## Cd5ZnS5Te (space group P3m1), neutral Cd vacancy (site 5 of 5), 36-atom cell, from the pure elements
mBEEF results
remark: doubtful: it includes the strain energy of another functional's geometry
formation energy: 1.7 eV

## Nb₂W₂S₅Se₃ (space group No. 1)
r2SCAN+rVV10 results
density of states within about 0.4 eV of the Fermi level: 0.362 states/eV per atom

## W3Mo (space group I4/mmm), (100) surface, 11.1 Å film
HSE12s results
density of states within about 0.2 eV of the Fermi level: 0.552 states/eV per atom

## MgSc₄C₂S (space group No. 187), neutral Sc monovacancy (6-fold site), 32-atom cell, from the pure elements
PBEsol results
formation energy: 5.4 eV